crystal  symmetry  case  method  remark  result
Ti2Sn2N  R-3m  -  DFT-r2SCAN  -  net spin moment 0.00 μB/atom
alpha-terbium(III) sulfide  -  (100) slab  the study of adsorption in HSE06+D4 (starting from r2SCAN's structures)  -  adsorption energy E_ads of CO calculated using HSE06 with the D4 dispersion correction -0.48 eV
Sc2GeS  P4/nmm  -  DFT-r2SCAN  -  mean atomic volume 19.5 Å³/atom
beta-gallium(II) sulfide  P6_3/mmc  scheme: MBD-FI, parts: layers  HSE06+TS (on r2SCAN+rVV10's structures)  -  HSE06+TS exfoliation energy 22.0 meV/Å^2
InGaTeO6  P-31c  (10-12) surface  DFT-r2SCAN  -  surface formation energy 1.23 J m-2
Rb2Mg3Mo6O16  P6_3/mmc  -  DFT-r2SCAN  with most of the surface rearranged  elongation of the Wulff shape 1; flatness of the equilibrium crystal shape 2.79; relative area of the most exposed facet family in the Wulff construction 59 %; average surface energy of the equilibrium crystal shape 0.74 J m-2; formation energy of a 5 nm nanoparticle -2.204 eV atom⁻¹; sphericity of the equilibrium crystal shape 0.76
Cu8RuV7O32  Cmm2  -  r2SCAN+U+rVV10  -  calculated density 4.79 g/cc; E_hull (compound itself excluded from the hull) 125 meV per atom
kappa-carbide Co3AlC  -  -  DFT-r2SCAN  -  mean atomic volume 10.3 Å³/atom
Pt3Te7  P-3  -  r2SCAN+rVV10  -  calculated density 9.63 g/cc; E_hull (compound itself excluded from the hull) 38 meV per atom; cohesive energy 3.94 eV atom⁻¹; N(EF) 0.33 per eV per atom
Fe6CoPd  P4/mmm  (104) slab  DFT-r2SCAN  -  surface formation energy 2.32 J m-2
LiZn2GaO4  Pmn2_1  -  an optimally tuned hybrid (PBE-based)  -  short-range HFX fraction αSR (tuned) 28.6 %; Wannier function spread (tuning orbital) 0.98 Å²
PrSmAl2O6  R32  -  DFT-HSE06  4f levels left out  calculated Eg 5.86 eV